When Si-terminated Mo3Si(110) slab with adsorbed cyclo[CH(SiCl3)CHCHCHCH] is calculated with optB88-vdW//rev-vdW-DF2 (remark: the same calculation in rev-vdW-DF2 missed its lab check), the adsorption energy E_ads (negative = bound) is -0.89 eV and the ΔE_form (ref. HCl(g), SiH4(g), CH4(g), H2(g)) is 2.43 eV. We ran r²SCAN+rVV10 on tricarbonyl(trimethylenemethane)ruthenium adsorbed on a full inhibitor layer of pyridine (bound by pyridine → C5H4N* + ½ H2; 4.7 per nm²), less one molecule per cell, on clean Cu(111) surface (slab cell with a surface area of 1.48 nm²) and found that its shortest H(molecule)–H(inhibitor) distance is 2.21 Å, its precursor Ru height relative to the top of the undisturbed layer (highest heavy atom) is 2.0 Å and its total Bader charge of the adsorbed molecule is -0.03 e. We ran r²SCAN + Boltzmann transport with a constant relaxation time on YPt2 (Fd-3m) (after r2SCAN structural relaxation) (remark: this method missed its lab check on Hall coefficients for a constant mean free path) and found that its ordinary Hall coefficient R_0 in the weak-field limit at 295 K (negative for electron-like carriers) is 7.96 ×10⁻¹⁰ m³/C. We ran transition-state theory on optB88-vdW//r²SCAN+rVV10 on hexamethyldisilazane adsorbed on methylated amorphous SiO2 as a model for SiOCH, with 2.8 Si–CH3 nm⁻² and 1.4 OH nm⁻² (supercell area 1.45 nm², p_gas = 10 Pa) (remark: not checked against measurements; one patch of a glass that a learned potential made; the slab may have a lower form) and found that its log10 of the equilibrium fractional coverage by the intact molecule at 250 °C, ignoring reactions is -3.5. When interstitial-type H defect near the boundary of non-crystalline Hf0.5Zr0.5O2 on non-crystalline SiO2 (site in a-Hf0.5Zr0.5O2 at 4.5 Å from interface no. 1, bound to 1 O in the +2 state and to 1 Hf plus 1 Zr in the -2 state) is calculated with HSE06 (remark: one site in one model; a metastable level; the H stays a proton, with its electrons on the stack's own atoms; its depth differs with its charge; this method missed its lab check), the 0/-1 CTL referenced to the VBM of amorphous Hf0.5Zr0.5O2 is 2.59 eV, the depth of the (0/-1) defect level below the conduction band edge of amorphous Hf0.5Zr0.5O2 is 2.72 eV, the 0/-1 CTL referenced to the VBM of amorphous SiO2 is 3.30 eV and the depth of the (0/-1) defect level below the conduction band edge of amorphous SiO2 is 4.18 eV. We ran transition-state theory on HSE06-D3(BJ)//r²SCAN+rVV10 on the reaction SiCl2(g) + Cl* → SiCl3* (insertion in a surface bond) at a surface Si atom on Cl-covered Si0.75Ge0.25(001) 2×1 surface, epitaxially strained by −1.0% to match Si (lateral cell area of 2.36 nm²) (remark: not checked against measurements; one random arrangement of the alloy) and found that its log10 of the surface reaction rate constant in s⁻¹, starting from the adsorbed state, at 800 °C is 10.1 and its log10 of the surface reaction rate constant in s⁻¹, starting from the adsorbed state, at 1000 °C is 10.3. When the reaction Ir(acac)(CO)* → Ir(CO)* + acac* on Ir(111) (acac: acetylacetonate) is calculated with harmonic transition-state theory on r²SCAN+rVV10//rev-vdW-DF2 (remark: the same calculation in rev-vdW-DF2 missed its lab check on barriers; the saddle has no imaginary mode on a rigid slab), the base-10 logarithm of the forward reaction rate constant in s⁻¹ at 200 °C is 6.0, the base-10 logarithm of the forward reaction rate constant in s⁻¹ at 300 °C is 7.1, the base-10 logarithm of the forward reaction rate constant in s⁻¹ at 400 °C is 7.9 and the 300 °C reverse rate constant per site at unit coverages, log10(k/s⁻¹) is 10.4. When an O atom (bonded to 2 Ga and 1 Zn at 1.87 to 1.99 Å) in low-density amorphous structure of InGaZnO4 at 4.75 grams per cubic centimetre (no defects, quench #7) is calculated with r²SCAN with semicore states (remark: such values missed their lab check; a learned potential made the glass), the NQCC C_Q for ¹⁷O is 4.76 MHz.